crystal & space group & method & remark & ΔE$_{mix}$ vs. Cm La$_{2}$TaAsO$_{8}$ and Cm Lu$_{2}$TaAsO$_{8}$ [meV per atom] \\
\hline
monoclinic TaLuLaAsO$_{8}$ & #8 & revPBE & doubtful: the cell and its end members may not have kept one structure & 8.067 \\